Q: What does r²SCAN on HSE06 geometries give for substitutional chromium (CrSi) in elemental silicon (charge 0, spin 1, about Td symmetry, nucleus: Si with 4 Si at 2.35 to 2.36 Å, 5.95 Å from the atom with the most spin, mean of 12 alike) (remark: may be spin-contaminated; the isotropic part lacks core polarization)?
A: The isotropic ²⁹Si hyperfine parameter A_iso is 4.34 MHz and the ²⁹Si dipolar hyperfine coupling T (A∥ = a_iso + 2T) is 0.84 MHz.